Calculated properties

We ran r2SCAN+rVV10 on H2O adsorbed on amorphous InGaZnO4 with 6.9 OH per nm² (coverage 0.86 per nm², intact) (remark: not checked against measurements; one small patch, and a learned potential made the glass; the surface is metastable, as it has a lower form) and found that its adsorption energy (negative if bound) is -1.09 eV.
We ran HSE06-D3//r2SCAN+rVV10 on O/rutile-GeO2(110) (clean surface) (adsorbate density 0.93 nm^-2) (remark: not checked against measurements; depends on the slab's thickness) and found that its adsorption energy (negative if bound) is -1.46 eV and its adsorption energy (against half a free O2 molecule) is 1.25 eV.